{"formula": "interstitial O atom in the vicinity of the SiO2/Si3N4 interface", "case": "host a-Si3N4, depth from interface 1: 2.9 Å, bonded neighbors: 2 Si at q = +1, 2 Si at q = -2", "xc": "r²SCAN", "remark": "one site in one model; shallow levels aren't counted; includes a wider rearrangement of the stack", "stable charge state at the a-Si3N4 VBM [e]": 0.00, "stable charge state at the CBM of amorphous Si3N4 [e]": -2}